amorphous InGaZnO4, O atom (bonded to 1 In, 2 Ga and 1 Zn; 3.67 Å from the defect) at an O vacancy holding two H (charge 0; as two H on metals; the missing O was bonded to 2 Ga and 1 Zn; nearest metals Ga at 1.9 Å, Zn at 2.1 Å, Ga at 2.5 Å, Ga at 3.1 Å and Zn at 3.4 Å) / DFT (r2SCAN) (remark: such values missed their lab check; a learned potential made the glass) / ¹⁷O C_Q: -3.14 MHz / ηQ: 0.54
amorphous In2O3 (a-In2O3), O atom (bonded to 4 In at 2.09 to 2.35 Å), quenched, defect-free, sample ID 3 / LAK on r2SCAN geometries (remark: such values missed their lab check; a learned potential made the glass) / ¹⁷O C_Q: -3.42 MHz
amorphous phase of In-Ga-Zn-O with 2:1:3 cation stoichiometry, O atom (bonded to 2 In and 1 Ga; 3.19 Å from the defect) at interstitial H (charge +1; as a hydroxyl; nearest metals Zn at 2.3 Å, Zn at 2.4 Å, Ga at 2.5 Å, In at 2.9 Å and In at 2.9 Å) / LAK on r2SCAN geometries (remark: such values missed their lab check; a learned potential made the glass) / ¹⁷O C_Q: 3.72 MHz
amorphous In-Ga-Zn oxide (In:Ga:Zn = 3:1:2), O atom (bonded to 2 In and 2 Zn at 1.94 to 2.22 Å), defect-free, quenched sample 5 / r2SCAN with semicore states (remark: such values missed their lab check; a learned potential made the glass) / ¹⁷O C_Q: 3.36 MHz
amorphous phase of In-Ga-Zn-O with 1:2:1 cation stoichiometry, O atom (bonded to 2 In and 1 Ga at 1.85 to 2.11 Å), quenched, defect-free, sample ID 1 / DFT (r2SCAN) (remark: such values missed their lab check; a learned potential made the glass) / ¹⁷O C_Q: -4.26 MHz / ηQ: 0.85
amorphous In-Ga-Zn oxide (In:Ga:Zn = 1:1:2), O atom (bonded to 1 In, 1 Ga and 2 Zn at 1.89 to 2.12 Å), defect-free, quenched sample 6 / LAK on r2SCAN geometries (remark: such values missed their lab check; a learned potential made the glass; the sign means little, as η is near 1) / ¹⁷O C_Q: 2.59 MHz
amorphous ternary oxide containing indium and gallium in a mole ratio of 3 to 1, O atom (bonded to 3 In and 1 Ga at 1.92 to 2.34 Å), quenched, defect-free, sample ID 4 / DFT (r2SCAN) (remark: such values missed their lab check; a learned potential made the glass) / ¹⁷O C_Q: 2.88 MHz / ηQ: 0.23
amorphous phase of In-Ga-Zn-O with 4:2:3 cation stoichiometry, O atom (bonded to 2 In and 1 Ga; 3.68 Å from the defect) at an O vacancy holding one H (charge -1; as H on metal; the missing O was bonded to 1 In, 1 Ga and 2 Zn; nearest metals Ga at 1.7 Å, Zn at 2.1 Å, In at 2.5 Å, Zn at 2.9 Å and Zn at 3.5 Å) / LAK on r2SCAN geometries (remark: such values missed their lab check; a learned potential made the glass; it may ionize in a larger cell; metals trap two of the electrons, and in HSE06 such forms are almost never as stable as charge +1) / ¹⁷O C_Q: -3.82 MHz
amorphous phase of In-Ga-Zn-O with 1:3:2 cation stoichiometry, O atom (bonded to 2 In, 1 Ga and 1 Zn; 3.80 Å from the defect) at an O vacancy (charge 0; the missing O was bonded to 1 In, 1 Ga and 1 Zn; nearest metals Zn at 1.5 Å, Ga at 1.6 Å, In at 2.5 Å, Ga at 3.1 Å and Ga at 3.1 Å) / DFT (r2SCAN) (remark: such values missed their lab check; a learned potential made the glass; the sign means little, as η is near 1) / ¹⁷O C_Q: -2.94 MHz / ηQ: 0.92
amorphous Ga2O3 (a-Ga2O3), O atom (neighbours Ga at 1.78 Å (which has 4 O), Ga at 1.82 Å (4 O); 2.53 Å from the defect) at interstitial H (charge -1; as H on metal; nearest metals Ga at 1.6 Å, Ga at 2.2 Å, Ga at 2.5 Å, Ga at 2.6 Å and Ga at 3.2 Å) / DFT (r2SCAN) (remark: such values missed their lab check; a learned potential made the glass; usually not the lowest form at this charge; includes a lasting rearrangement of the glass; the sign means little, as η is near 1) / ¹⁷O C_Q: -4.84 MHz / ηQ: 0.90
amorphous phase of In-Ga-Zn-O with 2:2:1 cation stoichiometry, O atom (bonded to 2 In and 1 Ga; 3.36 Å from the defect) at interstitial H (charge -1; as H on metal; nearest metals In at 2.0 Å, Ga at 2.1 Å, In at 2.2 Å, Ga at 2.6 Å and Ga at 3.0 Å) / HSE06 on r2SCAN geometries (remark: such values missed their lab check; a learned potential made the glass; usually not the lowest form at this charge) / ¹⁷O C_Q: 4.68 MHz